Within r²SCAN, cubic CdTe (#216) (in tension along [210], other stresses relaxed) is found to have a bond distance r_Cd–Te (bond with the largest elongation, ε$_{tensile}$ = 0%) of 2.838 Å, a bond distance r_Cd–Te (bond with the largest elongation, ε$_{tensile}$ = 1%) of 2.842 Å, a bond distance r_Cd–Te (bond with the largest elongation, ε$_{tensile}$ = 2.5%) of 2.848 Å, a bond distance r_Cd–Te (bond with the largest elongation, ε$_{tensile}$ = 5%) of 2.862 Å, a bond distance r_Cd–Te (bond with the largest elongation, ε$_{tensile}$ = 7.5%) of 2.879 Å and a bond distance r_Cd–Te (bond with the largest elongation, ε$_{tensile}$ = 10%) of 2.899 Å.